Calculated properties

r2SCAN predicts that a dangling bond on an N atom bonded to two Si, near Si3N4/polar-Al0.25Ga0.75N interfaces (3.3 Å into the amorphous Si3N4 from interface 2, the N face, (000-1), of Al0.25Ga0.75N against Si3N4, total charge +1, reaction: N-H + H on an anion → bare N + H2) (remark: one path at one site in one model; a lower spin state wasn't relaxed; not checked against measurements) has an energy of the transition state relative to the neutral dangling bond alone, H2 in the gas and a hole at the valence edge of Al0.25Ga0.75N of 0.36 eV.
HSE06 gives a threefold-coordinated N with a dangling bond (bonded to three Al) near the Al2O3/Al0.25Ga0.75N(0001) interface (1.1 Å into the Al0.25Ga0.75N from interface 2, the N face, (000-1), of Al0.25Ga0.75N against Al2O3, total charge +1, reaction: among the atoms of N-H + H on an anion, a step that breaks N-H, Al-O and O-H and forms N-H and O-H) (remark: one path at one site in one model; a more direct path may be much lower; not checked against measurements) an energy of the transition state relative to the neutral dangling bond alone, H2 in the gas and a hole at the valence edge of Al0.25Ga0.75N of -3.14 eV.